First-principles data

monoclinic GaIn4LuN6 [#12] by DFT-r2SCAN => calculated smallest direct gap 0.517 eV
orthorhombic TiAgYS4 [#74], lattice parameters set to YAgHfS4 values by DFT (LDA) (remark: doubtful: the gap is so narrow that the bands may be crossed or inverted) => calculated smallest direct gap 0.074 eV
monoclinic BiYK2S4 [#10], under uniaxial strain of +0.75% in the [100] direction by AM05 => calculated smallest direct gap 2.264 eV
monoclinic In2ScAlN4 [#12] by WC => calculated smallest direct gap 1.823 eV
tetragonal Al3InP2As2 [#115], under uniaxial strain of -1% in the [110] direction by DFT-r2SCAN => calculated smallest direct gap 1.626 eV
orthorhombic ZrHfO4 [#65], 6 GPa by revM06 => calculated smallest direct gap 7.502 eV
cubic Sc4CaSrO8 [#216], under biaxial strain of +0.75% in the (110) plane by r²SCANh => calculated smallest direct gap 5.425 eV
TeO3 [P6322] by DFT-HSE06 => calculated smallest direct gap 2.080 eV